compound  case  theory  remark  result
gaseous Hdmpd  name: 2,4-dimethyl-1,3-pentadiene  ωB97X-D3(BJ)  -  shortest C–H bond 1.093 Å; longest C–H bond length 1.103 Å; shortest C–C bond distance 1.341 Å; largest bonded C–C distance 1.511 Å
amorphous HfO<sub>2</sub> surface at a coverage of 6.7 OH per nm²  C atom (bonded to 3 H and Si; one of 3 alike) of intact adsorbed SiMe3(NMe2), adsorption density 0.84 nm⁻²  r2SCAN on r2SCAN+rVV10 geometries  one small patch, and a learned potential made the glass  net Bader charge of the carbon atom in the ground state -0.68 e; final-state partial charge on C from Bader analysis, including the charge of the core hole -1.38 e; Bader electrons gained by the adsorbate upon core-hole creation (overestimates the charge transfer) 0.08; highest minus lowest initial-state C 1s core-level shift (CLS) among like atoms 0.31 eV